Computed values

At the HSE06 on r2SCAN geometries level, an O atom (bonded to 1 In and 2 Ga; 3.78 Å from the defect) at interstitial H (charge +1; as a hydroxyl; nearest metals Ga at 2.3 Å, Zn at 2.6 Å, Zn at 2.8 Å, Ga at 3.3 Å and In at 3.5 Å) in low-density a-InGaZnO4 (ρ = 5.24 g/cm³) (remark: such values missed their lab check; a learned potential made the glass) shows a ¹⁷O NMR quadrupolar coupling parameter C_Q of 5.45 MHz.